Computed values

Compound & Symmetry & System & Method & Substitution energy [eV] \\
\hline
PdTl₂F₆ & No. 225 & In-on-Tl substitution, sublattice concentration 1/8 & MACE-MPA-0 (machine-learned potential) & 0.19 \\